Calculated properties

Q: What does r2SCAN give for an aluminum interstitial (Al_i) in CaAl4 in I4/mmm, tetragonal (remark: not checked against measurements)?
A: The migration volume (in the basal plane) is 9.5 Å³, the Vineyard attempt frequency (in the basal plane) is 0.83 THz and the magnitude of the saddle's imaginary frequency (in the basal plane) is 0.6 THz.

Q: What does ωB97M-V//PBE0-D3(BJ) give for the gas-phase reaction TiF4(thf) → TiF4 + THF (thf: tetrahydrofuran) (remark: not checked against measurements)?
A: The bond dissociation enthalpy at 298 K is 68.9 kJ/mol, the Gibbs energy of reaction at 298 K and 1 bar is 23 kJ/mol, the Gibbs energy of reaction at 500 K and 1 bar is -10 kJ/mol and the Gibbs energy of reaction at 700 K and 1 bar is -42 kJ/mol.

Task: estimate the HSE06-D3(BJ)//r²SCAN+rVV10 result for the reaction Mo(CO)6 → Mo(CO)5* + CO (neutral ligand's displacement) on hydroxylated (101) surface of α-cristobalite SiO2, 4.9 OH nm⁻², all single silanols (1.63 nm² cell) (remark: not checked against measurements).
Answer: adsorption energy before reaction (negative if bound) -0.61 eV, reaction energy (from the separated reactants to the separated products) 0.34 eV, reaction energy (from the separated reactants to the adsorbed products, before desorption) 0.14 eV and desorption energy of the gaseous product 0.20 eV

Q: What does RPBE ΔSCF on r²SCAN+rVV10 geometries give for a surface Mo atom (bonded to 10 Mo, and to Hf and I of the adsorbate; level with the adsorbate-free surface's top heavy atom; one of 4 alike) beside intact adsorbed HfI4 on bare Mo(110) (coverage 0.89 per nm²) (remark: its lab check passed, but had no case like this; partly dissociated, with a bond stretched by over 18%)?
A: The core-level Mo 3d5/2 binding energy (from the Fermi level, calibrated to one measured line) is 227.65 eV and the core-level Mo 3d5/2 binding-energy shift (relative to the substrate's own line) is -0.25 eV.

Q: What does r²SCAN with semicore states give for an O atom (bonded to 1 In, 1 Ga and 1 Zn at 1.84 to 2.16 Å) in amorphous InGaZnO4 of low density (4.75 g/cm³) (defect-free, quenched sample 3) (remark: such values missed their lab check; a learned potential made the glass)?
A: The quadrupole coupling C_Q of ¹⁷O is 4.22 MHz.

Task: estimate the HSE06 result for wurtzite GaN with Lu on 33.3% of the cation sites (stress-free, one quasi-random Ga32Lu16N48 cell) (remark: the same calculation in r2SCAN+rVV10 missed its lab check).
Answer: optical permittivity perpendicular to c 5.41 and optical permittivity along c 5.54

Task: estimate the optB88-vdW//rev-vdW-DF2 result for Al3Nb (103) in I4/mmm, tetragonal (outer planes as cut: Al/Al/Al/Nb at depths of 0.0/0.6/1.2/1.7 Å, axes: 3.8 × 3.8 × 8.6 Å) (remark: not checked against measurements).
Answer: surface energy (at mid-range chemical potentials) 1.70 J/m²

Task: estimate the PBEsol result for 6.25 cat.% La + 3.12 cat.% Ce co-doped tetragonal Hf0.5Zr0.5O2 (P42/nmc) with compensating O vacancies on 1.56% of O sites (stress-free, one quasi-random Zr15Hf14La2CeO63 cell) (remark: not checked against measurements).
Answer: mean optical permittivity 5.45